DFT results

Crystal & System & Method & Remark & Estimated outward kinetic energy E_k retained by AlF3 after ejection by a recoil of 12.31 eV [eV] & Estimated outward kinetic energy E_k retained by AlF3 after ejection by a recoil of 12.99 eV [eV] & Estimated outward kinetic energy E_k retained by AlF3 after ejection by a recoil of 18.16 eV [eV] \\
\hline
rearranged form of amorphous Al2O3 with OH, then modified (OH replaced by F: 5.4 per nm²) & recoil ejection of AlF from the surface, kick along the outward normal to the group AlF as a whole, which has 2 Al-O and 2 Al-F bonds to the surface and whose Al lies 1.39 Å below the highest atom, 1.11 nm² cell at 0 K & r²SCAN molecular dynamics & not checked against measurements; a learned potential made the glass & 0.55 & 1.34 & 5.55 \\